Simulation summary

formula	space group	method	result	experiment
Ta5Ni6Sn6	Cm, monoclinic	DFT-r2SCAN	mass density 10.50 g/cm^3; cohesive energy (E_coh) 5.36 eV/atom; electronic density of states at the Fermi level N(EF) 0.292 per eV per atom	-
K2TeS2	Cmc21, orthorhombic	r²SCAN+rVV10	atomic volume 29 Å³ per atom	-
Sc2Pt2In	P4/mbm, tetragonal	DFT-r2SCAN	atomic volume 19 Å³ per atom	-
KVO3	Pbcm	DFT-r2SCAN	mass density 2.93 g/cm^3; ΔE vs. competing phases -19 meV per atom; cohesive energy (E_coh) 5.34 eV/atom	density = 2.848 g/cm³ (orthorhombic, calculated from measured cell, X-ray density)